Computed values

SiC [Pnma] by DFT-HSE06 => calculated energy band gap 3.3 eV [expt.: SiC (2H, P63mc): band gap = 3.3 eV (298 K, indirect, approximate)]
Ag₂Cr₂O₇ (silver dichromate) [P1̄] by DFT-HSE06 => calculated energy band gap 2.5 eV
Zn2SnGeN4 [I-42m] by DFT-HSE06 => calculated energy band gap 1.8 eV
K₄Sr₂₈Sn₁₁Bi₂₈ [P222] by DFT-HSE06 => calculated energy band gap 0.4 eV